Calculated properties

Q: What does harmonic transition-state theory on r2SCAN+rVV10//rev-vdW-DF2 give for the reaction Co(CH2CHCH2)(CO)3* → Co(CH2CHCH2)(CO)2* + CO* on Co/Si-terminated CoSi(100) precovered with 2.6 N(CH3)2 per nm² (1.56 nm² cell) (remark: the same calculation in rev-vdW-DF2 missed its lab check on clean surfaces' barriers; an adsorbed state may be short-lived; the slab's lower magnetic state isn't used; may be too fast, as any rise to the separated fragments isn't counted)?
A: The log10 of the forward rate constant in s⁻¹ (200 °C) is 10.1, the log10 of the forward rate constant in s⁻¹ (300 °C) is 10.7 and the log10 of the forward rate constant in s⁻¹ (400 °C) is 11.1.

Q: What does harmonic transition-state theory on optB88-vdW//rev-vdW-DF2 give for the reaction AlH2(Cp)* → AlH(Cp)* + H* on Al-terminated Ni2Al3(10-11) (remark: the same calculation in rev-vdW-DF2 missed its lab check on barriers; an adsorbate's ring lies on the surface, and has nearly left its metal)?
A: The log10 of the forward rate constant in s⁻¹ (200 °C) is 9.3, the log10 of the forward rate constant in s⁻¹ (300 °C) is 10.4 and the log10 of the forward rate constant in s⁻¹ (400 °C) is 11.2.

Task: estimate the harmonic transition-state theory on rev-vdW-DF2 result for adsorbed CH3CH → adsorbed CH2CH + adsorbed H on η2-CuAl(001) with Al/Cu termination, lattice axes labelled so that b < c < a (remark: this method missed its lab check on barriers).
Answer: log10 of the forward rate constant in s⁻¹ (200 °C) 1.9, log10 of the forward rate constant in s⁻¹ (300 °C) 3.9, log10 of the forward rate constant in s⁻¹ (400 °C) 5.2 and log10 of the backward rate constant in s⁻¹ (300 °C, per site at unit coverages) 6.9

Q: What does harmonic transition-state theory on RPBE//rev-vdW-DF2 give for the reaction Ir(C2H4)2(Cp)* → Ir(C2H4)2* + (Cp)* on Ir(211) precovered with 5.5 H per nm² (lateral cell area: 1.82 nm²) (remark: an adsorbate's ring lies on the surface, and has nearly left its metal; the barrier may be far too high, as the path may not begin at the reactant's lowest pose; may be too fast, as any rise to the separated fragments isn't counted)?
A: The log10 of the forward rate constant in s⁻¹ (200 °C) is -4.0, the log10 of the forward rate constant in s⁻¹ (300 °C) is -1.1 and the log10 of the forward rate constant in s⁻¹ (400 °C) is 0.9.

Q: What does harmonic transition-state theory on rev-vdW-DF2 give for the reaction AlH(CH3)2* → Al(CH3)2* + H* on Al-terminated γ-TiAl(110) precovered with 8.8 Cl per nm² (1.37 nm² cell) (remark: this method missed its lab check on clean surfaces' barriers; the surface itself rearranges; the layer rearranges into a lower form than its reference; it may split as it lands; the layer has a lower arrangement that the search missed; counts from the reactant's rearranged layer; the top may be too high, as its layer is in a higher form than the reactant's; the search may have missed a lower arrangement of the layer; may include a further rebuilding of the surface; the layer is metastable)?
A: The log10 of the forward rate constant in s⁻¹ (200 °C) is 6.5, the log10 of the forward rate constant in s⁻¹ (300 °C) is 7.6 and the log10 of the forward rate constant in s⁻¹ (400 °C) is 8.4.

Task: estimate the harmonic transition-state theory on RPBE//rev-vdW-DF2 result for the H2* → 2 H* step over Rh(211) with ethylcyclopentadienyl (EtCp) preadsorbed at 2.2 ligands/nm² (lateral cell area: 1.78 nm²) (remark: it may split as it lands; the layer rearranges into a higher form than its reference, and a lower one may exist; the search may have missed a lower arrangement of the layer).
Answer: log10 of the forward rate constant in s⁻¹ (200 °C) 9.6, log10 of the forward rate constant in s⁻¹ (300 °C) 10.0 and log10 of the forward rate constant in s⁻¹ (400 °C) 10.2

Q: What does harmonic transition-state theory on rev-vdW-DF2 give for the reaction Al(CH3CH(CH2)CH3)(EtCp)* → Al(CH3CH(CH2)CH3)* + (EtCp)* on Al-terminated NiAl(100) (remark: this method missed its lab check on barriers; an adsorbate's ring lies on the surface, and has nearly left its metal; no saddle, as the path falls straight to the products)?
A: The log10 of the forward rate constant in s⁻¹ (200 °C) is 10.9, the log10 of the forward rate constant in s⁻¹ (300 °C) is 11.3 and the log10 of the forward rate constant in s⁻¹ (400 °C) is 11.6.

Task: estimate the harmonic transition-state theory on optB88-vdW//rev-vdW-DF2 result for Si2Cl6* splitting into 2 SiCl3* on Si-terminated NiSi2(111) precovered with 15.6 Ni per nm² (lateral cell area: 1.15 nm²) (remark: the same calculation in rev-vdW-DF2 missed its lab check on clean surfaces' barriers; only an estimate, as no saddle converged; further bonds break past the saddle).
Answer: log10 of the forward rate constant in s⁻¹ (200 °C) 9.6, log10 of the forward rate constant in s⁻¹ (300 °C) 10.1, log10 of the forward rate constant in s⁻¹ (400 °C) 10.4, log10 of the backward rate constant in s⁻¹ (300 °C, per site at unit coverages) -10.2 and log10 of the reaction probability per collision from the gas (300 °C) 0.0

Task: estimate the harmonic transition-state theory on rev-vdW-DF2 result for the reaction Zn(C2H5)2* → Zn(C2H5)* + C2H5* on Mo(110) precovered with 2.3 (Cp) per nm² (lateral cell area: 1.75 nm²) (remark: this method missed its lab check on clean surfaces' barriers; no saddle was found on the path; may be too fast, as any rise to the separated fragments isn't counted).
Answer: log10 of the forward rate constant in s⁻¹ (200 °C) 12.7, log10 of the forward rate constant in s⁻¹ (300 °C) 12.9, log10 of the forward rate constant in s⁻¹ (400 °C) 13.1 and log10 of the reaction probability per collision from the gas (300 °C, if the layer doesn't block it) 0.0

Q: What does harmonic transition-state theory on rev-vdW-DF2 give for the reaction Si3H8* → SiH3SiH2* + SiH3* on Si-terminated IrSi(011) (axes b < a < c) precovered with 5.1 F per nm² (1.57 nm² cell) (remark: this method missed its lab check on clean surfaces' barriers; an adsorbed state may be short-lived; it may split as it lands; the surface itself rearranges; only an estimate, as no saddle converged; further bonds break past the saddle)?
A: The log10 of the forward rate constant in s⁻¹ (200 °C) is 8.8, the log10 of the forward rate constant in s⁻¹ (300 °C) is 9.3 and the log10 of the forward rate constant in s⁻¹ (400 °C) is 9.6.

Q: What does harmonic transition-state theory on RPBE//rev-vdW-DF2 give for the reaction CH3OH* → CH3* + OH* on Si/Ti-terminated Ti5Si3(0001) (remark: the program warned about an electronic state)?
A: The log10 of the forward rate constant in s⁻¹ (200 °C) is 3.7, the log10 of the forward rate constant in s⁻¹ (300 °C) is 5.3, the log10 of the forward rate constant in s⁻¹ (400 °C) is 6.5, the log10 of the backward rate constant in s⁻¹ (300 °C, per site at unit coverages) is -17.7 and the log10 of the reaction probability per collision from the gas (300 °C) is -6.8.

Q: What does harmonic transition-state theory on rev-vdW-DF2 give for the elementary step Rh(CH2CHCH2)(CO)2* → Rh(CO)2* + CH2CHCH2* on RhAl(110) (Al/Rh termination) precovered with 2.0 CH3CH(CH2)CH3 per nm² (lateral cell area: 1.01 nm²) (remark: this method missed its lab check on clean surfaces' barriers; the layer rearranges into a higher form than its reference, and a lower one may exist; may be too fast, as any rise to the separated fragments isn't counted)?
A: The log10 of the forward rate constant in s⁻¹ (200 °C) is 7.1, the log10 of the forward rate constant in s⁻¹ (300 °C) is 8.2, the log10 of the forward rate constant in s⁻¹ (400 °C) is 9.0 and the log10 of the reaction probability per collision from the gas (300 °C, if the layer doesn't block it) is 0.0.

Task: estimate the harmonic transition-state theory on r2SCAN+rVV10//rev-vdW-DF2 result for AlH(CH3)2* → Al(CH3)2* + H* on the Al-terminated RuAl(100) surface with 11.2 CO/nm² preadsorbed (lateral cell area: 1.07 nm²) (remark: the same calculation in rev-vdW-DF2 missed its lab check on clean surfaces' barriers; an adsorbed state may be short-lived; the surface itself rearranges; the layer rearranges into a higher form than its reference, and a lower one may exist).
Answer: log10 of the forward rate constant in s⁻¹ (200 °C) -0.7, log10 of the forward rate constant in s⁻¹ (300 °C) 1.1 and log10 of the forward rate constant in s⁻¹ (400 °C) 2.4

Q: What does harmonic transition-state theory on r2SCAN+rVV10//rev-vdW-DF2 give for ZrCl4* + AlH3* → AlH3Cl* + ZrCl3* on the Al-terminated (110) surface of D0₂₃ ZrAl3 (remark: the same calculation in rev-vdW-DF2 missed its lab check on barriers)?
A: The log10 of the forward rate constant in s⁻¹ (200 °C, per site at unit coverages) is -1.3, the log10 of the forward rate constant in s⁻¹ (300 °C, per site at unit coverages) is 1.2, the log10 of the forward rate constant in s⁻¹ (400 °C, per site at unit coverages) is 3.0 and the log10 of the backward rate constant in s⁻¹ (300 °C, per site at unit coverages) is 8.6.

Task: estimate the harmonic transition-state theory on r2SCAN+rVV10//rev-vdW-DF2 result for CH2CH* dissociation to CH2C* + H* over Si-terminated HfSi(210) (lattice constants b < c < a) (remark: the same calculation in rev-vdW-DF2 missed its lab check on barriers).
Answer: log10 of the forward rate constant in s⁻¹ (200 °C) 4.4, log10 of the forward rate constant in s⁻¹ (300 °C) 6.0, log10 of the forward rate constant in s⁻¹ (400 °C) 7.1 and log10 of the backward rate constant in s⁻¹ (300 °C, per site at unit coverages) 7.3

Task: estimate the harmonic transition-state theory on optB88-vdW//rev-vdW-DF2 result for the reaction cyclo[CH2CH2CH2CH2CH2CH2CH2CH2]* → cyclo[CH2CH2CH2CH2CH2CH2CH2CH]* + H* on Al/Cu-terminated θ-CuAl2(101) (remark: the same calculation in rev-vdW-DF2 missed its lab check on barriers).
Answer: log10 of the forward rate constant in s⁻¹ (200 °C) -3.2, log10 of the forward rate constant in s⁻¹ (300 °C) -0.5, log10 of the forward rate constant in s⁻¹ (400 °C) 1.4, log10 of the backward rate constant in s⁻¹ (300 °C, per site at unit coverages) 1.1 and log10 of the reaction probability per collision from the gas (300 °C) -11.6

Q: What does harmonic transition-state theory on r2SCAN+rVV10//rev-vdW-DF2 give for the reaction Hf(MeCp)(NH2)* → Hf(NH2)* + (MeCp)* on Hf/N-terminated HfN(100) (remark: the same calculation in rev-vdW-DF2 missed its lab check on barriers)?
A: The log10 of the forward rate constant in s⁻¹ (200 °C) is -6.7, the log10 of the forward rate constant in s⁻¹ (300 °C) is -3.3, the log10 of the forward rate constant in s⁻¹ (400 °C) is -0.8 and the log10 of the backward rate constant in s⁻¹ (300 °C, per site at unit coverages) is 7.3.

Task: estimate the harmonic transition-state theory on rev-vdW-DF2 result for the reaction Ta(CH3)3Cl2* + H* → Ta(CH3)3Cl* + HCl* on N-terminated ε-TaN(10-11) (remark: this method missed its lab check on barriers; a much lower path may exist; only an estimate, as no saddle converged; a reactant or product has no intact minimum).
Answer: log10 of the forward rate constant in s⁻¹ (200 °C, per site at unit coverages) -14.3, log10 of the forward rate constant in s⁻¹ (300 °C, per site at unit coverages) -9.3 and log10 of the forward rate constant in s⁻¹ (400 °C, per site at unit coverages) -5.8

Q: What does harmonic transition-state theory on optB88-vdW//rev-vdW-DF2 give for SiH3CH3(ads) → SiH2CH3(ads) + H(ads) on Si-terminated Mo5Si3(110) (remark: the same calculation in rev-vdW-DF2 missed its lab check on barriers; the barrier may be too low, as DFT didn't follow the whole path; it probably has a faster way to split)?
A: The log10 of the forward rate constant in s⁻¹ (200 °C) is 12.7, the log10 of the forward rate constant in s⁻¹ (300 °C) is 12.7, the log10 of the forward rate constant in s⁻¹ (400 °C) is 12.7, the log10 of the backward rate constant in s⁻¹ (300 °C, per site at unit coverages) is 6.3 and the log10 of the reaction probability per collision from the gas (300 °C) is 0.0.

Q: What does harmonic transition-state theory on rev-vdW-DF2 give for the reaction Mo(NH3)Br3* → MoBr3* + NH3* on Mo/N-terminated β-Mo2N(001) (remark: this method missed its lab check on barriers; the barrier may be far too high, as the path may not begin at the reactant's lowest pose; a reactant or product has no intact minimum; further bonds break past the saddle)?
A: The log10 of the forward rate constant in s⁻¹ (200 °C) is 9.3, the log10 of the forward rate constant in s⁻¹ (300 °C) is 9.9 and the log10 of the forward rate constant in s⁻¹ (400 °C) is 10.4.

Q: What does harmonic transition-state theory on RPBE//rev-vdW-DF2 give for the reaction Ru(C6H6)(chd)* → Ru(chd)* + C6H6* on Ru(10-15) precovered with 5.9 CO per nm² (1.69 nm² cell, chd: 1,3-cyclohexadiene) (remark: an adsorbate's ring lies on the surface, and has nearly left its metal; the barrier may be too high, as the path starts above the reactants' lowest state; may be too fast, as any rise to the separated fragments isn't counted)?
A: The log10 of the forward rate constant in s⁻¹ (200 °C) is 7.3, the log10 of the forward rate constant in s⁻¹ (300 °C) is 8.3 and the log10 of the forward rate constant in s⁻¹ (400 °C) is 9.0.

Task: estimate the harmonic transition-state theory on optB88-vdW//rev-vdW-DF2 result for the reaction SiHCl3* → SiHCl2* + Cl* on Si-terminated Mo3Si(110) precovered with 8.9 Cl per nm² (1.35 nm² cell) (remark: the same calculation in rev-vdW-DF2 missed its lab check on clean surfaces' barriers; the saddle has no imaginary mode on a rigid slab; the surface itself rearranges; the layer rearranges into a higher form than its reference, and a lower one may exist; DFT didn't follow the whole path; the saddle is mainly another motion than the bond's breaking).
Answer: log10 of the forward rate constant in s⁻¹ (200 °C) -25.4, log10 of the forward rate constant in s⁻¹ (300 °C) -19.2, log10 of the forward rate constant in s⁻¹ (400 °C) -14.7 and log10 of the reaction probability per collision from the gas (300 °C, if the layer doesn't block it) -32.1

Task: estimate the harmonic transition-state theory on rev-vdW-DF2 result for the reaction Al(C2H5)2(EtCp)* → Al(C2H5)(EtCp)* + C2H5* on Al/Co-terminated CoAl(110) (remark: this method missed its lab check on barriers; an adsorbate's ring lies on the surface, and has nearly left its metal).
Answer: log10 of the forward rate constant in s⁻¹ (200 °C) 12.5, log10 of the forward rate constant in s⁻¹ (300 °C) 12.5 and log10 of the forward rate constant in s⁻¹ (400 °C) 12.5

Task: estimate the harmonic transition-state theory on RPBE//rev-vdW-DF2 result for the reaction CH* → C* + H* on Al-terminated Al3Ti(110) precovered with 10.7 C per nm² (lateral cell area: 1.4 nm²) (remark: the surface itself rearranges; the layer rearranges into a lower form than its reference; an adsorbed state may be short-lived; the layer has a lower arrangement that the search missed; counts from the reactant's rearranged layer; may include a further rebuilding of the surface).
Answer: log10 of the forward rate constant in s⁻¹ (200 °C) -0.7, log10 of the forward rate constant in s⁻¹ (300 °C) 1.7 and log10 of the forward rate constant in s⁻¹ (400 °C) 3.4

Task: estimate the harmonic transition-state theory on RPBE//rev-vdW-DF2 result for the reaction SiBr2I* → SiBrI* + Br* on Si/Ti-terminated C54-TiSi2(131) (axes a < b < c).
Answer: log10 of the forward rate constant in s⁻¹ (200 °C) 11.0, log10 of the forward rate constant in s⁻¹ (300 °C) 11.2 and log10 of the forward rate constant in s⁻¹ (400 °C) 11.4

Task: estimate the harmonic transition-state theory on RPBE//rev-vdW-DF2 result for the dissociation of adsorbed SiCl4 into adsorbed SiCl3 and Cl on Br-covered, Si-terminated tetragonal MoSi2(112) (6.5 Br nm⁻²) (lateral cell area: 1.24 nm²) (remark: the surface itself rearranges; the layer has a lower arrangement that the search missed; the layer rearranges into a higher form than its reference, and a lower one may exist; may be too fast, as any rise to the separated fragments isn't counted; the reactant is unbound in this method, so this means little).
Answer: log10 of the forward rate constant in s⁻¹ (200 °C) -24.1, log10 of the forward rate constant in s⁻¹ (300 °C) -17.9 and log10 of the forward rate constant in s⁻¹ (400 °C) -13.5

Task: estimate the harmonic transition-state theory on RPBE//rev-vdW-DF2 result for the reaction acac* + H2O* → Hacac* + OH* on Cu(111) (Hacac: acetylacetone (enol), acac: acetylacetonate) (remark: a lower minimum lies just before the saddle).
Answer: log10 of the forward rate constant in s⁻¹ (200 °C, per site at unit coverages) 9.9, log10 of the forward rate constant in s⁻¹ (300 °C, per site at unit coverages) 10.1 and log10 of the forward rate constant in s⁻¹ (400 °C, per site at unit coverages) 10.2

Task: estimate the harmonic transition-state theory on r2SCAN+rVV10//rev-vdW-DF2 result for breakdown of SiCl(CH3)3 already adsorbed on tungsten (110) into SiCl(CH3)2* and CH3* (remark: the same calculation in rev-vdW-DF2 missed its lab check on barriers; the path may rise further; a lower path, on which other bonds change too, may exist; only an estimate, as no saddle converged; further bonds break past the saddle).
Answer: log10 of the forward rate constant in s⁻¹ (200 °C) 5.0, log10 of the forward rate constant in s⁻¹ (300 °C) 6.1, log10 of the forward rate constant in s⁻¹ (400 °C) 6.9, log10 of the backward rate constant in s⁻¹ (300 °C, per site at unit coverages) -6.8 and log10 of the reaction probability per collision from the gas (300 °C) -3.2

Q: What does harmonic transition-state theory on rev-vdW-DF2 give for the reaction Al(EtCp)I2* → AlI2* + (EtCp)* on Al/Ir-terminated IrAl(110) (remark: this method missed its lab check on barriers; an adsorbate's ring lies on the surface, and has nearly left its metal; further bonds break past the saddle)?
A: The log10 of the forward rate constant in s⁻¹ (200 °C) is 5.9, the log10 of the forward rate constant in s⁻¹ (300 °C) is 7.2 and the log10 of the forward rate constant in s⁻¹ (400 °C) is 8.1.

Q: What does harmonic transition-state theory on r2SCAN+rVV10//rev-vdW-DF2 give for the dissociation SiH3Cl* → SiH3* + Cl* on the mixed Ru/Si-terminated RuSi(110) surface (CsCl structure) precovered with 6.2 CO per nm² (lateral cell area: 0.97 nm²) (remark: the same calculation in rev-vdW-DF2 missed its lab check on clean surfaces' barriers; it may split as it lands)?
A: The log10 of the forward rate constant in s⁻¹ (200 °C) is 2.7, the log10 of the forward rate constant in s⁻¹ (300 °C) is 4.4 and the log10 of the forward rate constant in s⁻¹ (400 °C) is 5.6.

Task: estimate the harmonic transition-state theory on RPBE//rev-vdW-DF2 result for the reaction AlH(CH3)2* → Al(CH3)2* + H* on Al/Sc-terminated Al3Sc(111) precovered with 2.5 (MeCp) per nm² (2.03 nm² cell) (remark: the surface itself rearranges; the layer rearranges into a higher form than its reference, and a lower one may exist; may include a further rebuilding of the surface).
Answer: log10 of the forward rate constant in s⁻¹ (200 °C) 11.9, log10 of the forward rate constant in s⁻¹ (300 °C) 12.0, log10 of the forward rate constant in s⁻¹ (400 °C) 12.2, log10 of the backward rate constant in s⁻¹ (300 °C, per site at unit coverages) 10.7 and log10 of the reaction probability per collision from the gas (300 °C, if the layer doesn't block it) -7.3

Q: What does harmonic transition-state theory on rev-vdW-DF2 give for the dissociation of adsorbed WO2Cl2 into adsorbed WO2Cl and Cl on I-covered, Si-terminated tetragonal WSi2(112) (5.6 I nm⁻²) (lateral cell area: 1.24 nm²) (remark: this method missed its lab check on clean surfaces' barriers; the surface itself rearranges; the layer rearranges into a lower form than its reference; an adsorbed state may be short-lived; the saddle has no imaginary mode on a rigid slab; counts from the reactant's rearranged layer; the top may be too high, as its layer is in a higher form than the reactant's; may include a further rebuilding of the surface; may be too fast, as any rise to the separated fragments isn't counted)?
A: The log10 of the forward rate constant in s⁻¹ (200 °C) is 6.8, the log10 of the forward rate constant in s⁻¹ (300 °C) is 7.8 and the log10 of the forward rate constant in s⁻¹ (400 °C) is 8.5.